Computed values

We ran HSE06 at r2SCAN's lattice on a Ta dopant on a Zr site paired with the H interstitial (Ta_Zr–H_i) in baddeleyite (O2Zr) (charge -1, C1 symmetry, local vibrational mode: the 2nd highest of 3) and found that its ν_harm is 1273 cm^-1.

We ran LAK on r2SCAN geometries on an O atom (bonded to 3 In and 1 Ga; 2.60 Å from the defect) at an O vacancy holding one H (charge -1; as H on metal; the missing O was bonded to 1 In and 2 Ga; nearest metals Ga at 1.8 Å, In at 2.1 Å, Ga at 2.4 Å, In at 3.0 Å and Ga at 3.6 Å) in amorphous indium gallium oxide with an atomic In:Ga ratio of 1:2 (remark: such values missed their lab check; a learned potential made the glass; it may ionize in a larger cell; metals trap two of the electrons, and in HSE06 such forms are almost never as stable as charge +1) and found that its oxygen-17 quadrupolar coupling C_Q is 2.76 MHz.

When the gas-phase dissociation AsH(NEt2)2 → As(NEt2)2 + H is calculated with B2GP-PLYP-D3(BJ)//ωB97X-D3(BJ) (remark: not checked against measurements), the bond strength (BDE, 0 K) is 2.74 eV.

We ran HISS on F on N's site with added H near the interface of Si3N4 on the polar faces of GaN (1.2 Å into the GaN from interface 1, the Ga face, (0001), of GaN against Si3N4) (remark: one site in one model; includes a wider rearrangement of the stack; its rebonding leaves an atom further out short of a bond; not checked against measurements) and found that its E_b(H) at constant q = 0 (vs. free H atom, E_b > 0 means bound) is 0.73 eV.

When a Ga atom (with a share of the trapped electrons; neighbours O at 1.84, 1.91 and 2.04 Å; nearest metal Zn at 2.41 Å; 4.08 Å from the defect) at interstitial H (charge -1; as a hydroxyl; nearest metals Zn at 2.2 Å, Ga at 2.5 Å, Zn at 2.5 Å, Zn at 2.7 Å and Ga at 3.0 Å) in amorphous Ga-Zn oxide (Ga:Zn = 1:1) is calculated with r2SCAN (remark: not checked against measurements; a learned potential made the glass; metals trap two of the electrons; without the cell's charged background, about 0.2 eV higher per unit of positive charge; with the core hole its sign may differ), the ΔE_B(Ga 1s, initial state) with respect to the pristine-film Ga average is -0.65 eV and the ΔE_B(Ga 1s, initial state) with respect to the same site in the defect-free cell is -0.21 eV.

When a La dopant on a Hf site paired with a La dopant on a Hf site (LaHf–LaHf) in monoclinic HfO2 (charge -1, spin 1/2, about C1 symmetry, nucleus: O with 2 Hf at 2.15 to 2.16 Å and 1 La at 2.54 Å, with the most spin) is calculated with HSE06 (remark: this charge is never the stable one), the smallest-magnitude principal value of the ¹⁷O hyperfine tensor is 73.8 MHz, the ¹⁷O A-tensor eigenvalue of intermediate magnitude is 74.2 MHz, the largest-magnitude principal value of the ¹⁷O hyperfine tensor is -292 MHz and the core contribution to the ¹⁷O Fermi contact term is 104 MHz.

We ran LAK on r2SCAN geometries on a Zn atom (bonded to 4 O; to 5 O without the defect; 2.30 Å from the defect) at an O vacancy (charge +2; the missing O was bonded to 1 Ga and 3 Zn; nearest metals Zn at 2.3 Å, Zn at 2.4 Å, Zn at 2.6 Å, Ga at 3.0 Å and Zn at 3.4 Å) in a-InGaZnO (In:Ga:Zn = 2:1:3) (remark: such values missed their lab check; a learned potential made the glass) and found that its ⁶⁷Zn quadrupolar coupling constant C_Q is -16.2 MHz.

When a knocked-on tellurium atom in Sb2Te3 (tetradymite structure, bonded to 3 Sb, 140-atom cell at 0 K, at r2SCAN+rVV10's lattice, kicked about 3° off [000-1], 121° from pointing at a bonded neighbour, on a line that passes 2.2 Å from the Sb atom 4.8 Å ahead, one trajectory after a recoil of 10.9 eV) is calculated with RPBE on r2SCAN geometries (remark: not checked against measurements), the total formation energy of the relaxed residual defects is 2.55 eV.